First-principles data

Compound; System; Theory; Remark; Stable charge q for EV ≤ EF ≤ EC of Ge [e]
undercoordinated Ge site (one dangling bond, three bonds to Ge) occupied by N instead of Ge near the interface between a film of GeO₂ and its Ge(001) substrate; 1.5 Å from interface 2 on the Ge side; hybrid DFT (HSE06); "one site in one model; shallow levels aren't counted"; 0.00
interstitial H near the Ge(001)/Al₂O₃ interface; 4.6 Å into the amorphous Al2O3 from interface 1, the upper (001) face of Ge against Al2O3, bonded to 1 O at charge +1, bonded to 2 Al at charge -1; TASK; "one site in one model; shallow levels aren't counted; includes a wider rearrangement of the stack"; 1